Calculated properties

With r²SCANh, we obtain for pyrochlore Bi2Ti2O7 a formation energy per atom of -2.37 eV atom⁻¹. Calculations on Au3 P2 Y1 (space group Fd-3m) with r²SCAN+rVV10 yield a computed energy band gap of 0.00 eV. With r²SCAN+rVV10, we obtain for Cu2 O6 Se1 (space group P-1) a mass density of 4.49 g cm⁻³, a formation energy ΔEcp relative to the most competing phases of 107 meV per atom and a cohesive energy of 3.69 eV atom⁻¹. With r²SCAN, we obtain for Ba2 O3 Sn1 (space group P-3m1) a mass density of 5.76 g cm⁻³ and a cohesive energy of 5.02 eV atom⁻¹. With r²SCAN+rVV10, we obtain for a (015) slab of B19 Br5 F1 N17 O2 Sb4 (space group P1) a surface energy per unit area of 0.17 J/m^2. Calculations on Ba4 Mo1 O12 Os1 Sc1 Zn1 (space group Pmmn) (transition: Néel) with HSE06 fit to orders yield a Curie-Weiss temperature from HSE06 energy mapping of -152 K. Calculations on FeMo2O4 (space group I41/amd) with r²SCAN+U yield a computed lowest direct bandgap of 2.60 eV. With r²SCAN, we obtain for In5 O4 Sc1 (space group P-3m1) a magnetization M of 0.00 μB/atom. With r²SCAN, we obtain for Co1 Cr1 Si4 Th1 Y1 (space group Pmmn) a magnetization M of 0.00 μB/atom. With r²SCAN+rVV10, we obtain for Al1 C3 N5 (space group Pnma) a magnetization M of 0.00 μB/atom. Calculations on Cr1 Cs8 F1 N9 O5 (space group P1) with r²SCAN+rVV10 yield a V/N of 23.2 A^3/atom. Calculations on Ag1 Fe1 O4 Se1 (space group P63) with a learned potential, on a structure that the potential relaxed and DFT didn't yield a MLIP-relaxed volume (no DFT relaxation) of 14.98 A^3/atom, a formation energy from a machine-learning potential on its own relaxed structure without DFT relaxation of -0.946 eV atom⁻¹ and a ΔE_MLIP vs. competing phases (MLIP-relaxed, not DFT-relaxed) of 148 meV per atom. With r²SCAN+rVV10, we obtain for Pt2 Se4 Te1 (space group P-3) a mass density of 8.68 g cm⁻³, a formation energy ΔEcp relative to the most competing phases of 30 meV per atom, a cohesive energy of 4.00 eV atom⁻¹ and a density of states at the Fermi level of 0.04 per eV per atom. With r²SCAN+U, we obtain for O3 Ta1 Ti1 (space group P1) a computed energy band gap of 0.59 eV. Calculations on Cr2Ge3O9 (space group C2/c) with r²SCAN (remark: not an altermagnet) yield a spin polarisation of the current along its most favourable direction of 0.00 %, a maximum altermagnetic spin splitting of 0.00 eV and a mean altermagnetic spin-splitting energy ⟨ΔE⟩ of 0.000 eV. With r²SCAN, we obtain for C1 In1 (space group C2/m) a magnetization M of 0.00 μB/atom. Calculations on C1 Mg1 N2 (space group P63/mmc) with derived from the RPA on the volume (on r²SCAN's orbitals) yield a density calculated in the random-phase approximation of 2.46 g cm⁻³. With r²SCAN+rVV10, we obtain for Au2 Mo1 S6 Sn1 (space group P21/m) a mass density of 6.39 g cm⁻³, a formation energy ΔEcp relative to the most competing phases of 304 meV per atom, a cohesive energy of 3.74 eV atom⁻¹ and a density of states at the Fermi level of 0.45 per eV per atom. With r²SCAN, we obtain for SrAl3B (space group P-1) a V/N of 20.1 A^3/atom. With r²SCAN, we obtain for ordered TlSbSe0.5S1.5 (space group P-1) a formation energy per atom of -0.39 eV atom⁻¹. With PET-MAD, harmonic, on a structure that the potential relaxed and DFT didn't, we obtain for As1 Nb1 O3 (space group P-1) a lowest Γ-point optical phonon frequency from a machine-learned potential (negative if imaginary) of 9 cm-1, a maximum phonon frequency at Γ from a machine-learned interatomic potential (no NAC) of 880 cm-1, a MLIP-predicted frequency of the softest cell-doubling mode (negative for an unstable mode) of 6 cm-1, a largest imaginary phonon frequency from a machine-learning potential (given as negative, 0 if none) of 0 cm-1, a phonon ω_max (MLIP) of 905 cm-1 and an average phonon frequency from a machine-learning interatomic potential of 326 cm-1. Calculations on N4 P2 S1 Si1 (space group P21/c) with r²SCAN+rVV10 yield a computed lowest direct bandgap of 3.25 eV. Calculations on Fe2 H1 K1 Mn4 O12 (space group C2/m) with r²SCAN+U yield a formation energy per atom of -1.79 eV atom⁻¹. With G0W0 with the Bethe-Salpeter equation (from r²SCAN), we obtain for B2 Be1 O4 (space group I-42d) a lowest direct excitonic transition energy from G₀W₀ and the Bethe–Salpeter equation of 10.16 eV and a computed excitonic binding energy entering the optical bandgap of 1.14 eV. Calculations on C2 Ga2 Mg1 (space group P-6) with r²SCAN yield a V/N of 15.4 A^3/atom. Calculations on As2 In4 S3 (space group Cmc21) with r²SCAN+rVV10 yield a V/N of 27.8 A^3/atom. Calculations on Ba2 Sb2 Te5 (space group Pnnm) with r²SCAN yield a formation energy per atom of -1.01 eV atom⁻¹. Calculations on B1 Bi1 Mn1 Y2 (space group P4/mmm) with r²SCAN+rVV10 yield a formation energy per atom of -0.58 eV atom⁻¹. With r²SCAN, we obtain for Fe4 N1 Ni4 (space group I4/mmm) a formation energy per atom of -0.04 eV atom⁻¹. Calculations on Co1 Mn1 (space group P4/nmm) with r²SCAN yield a spin-spiral energy gain over the lowest collinear state of 0.0 meV per magnetic atom, a magnitude of the spin-spiral wave vector q of 0 ° per nm, an angle away from parallel or antiparallel alignment for the spiral's nearest rotating spins of 0.00 ° and a share of the cost of twisting the spins removed by exchange frustration of 15 %. With r²SCAN, we obtain for Pt3RhO5 (space group Pnma) a formation energy per atom of -0.63 eV atom⁻¹. Calculations on Ni1 O3 Tl1 (space group Pnma) with r²SCAN yield a formation energy per atom of -0.89 eV atom⁻¹.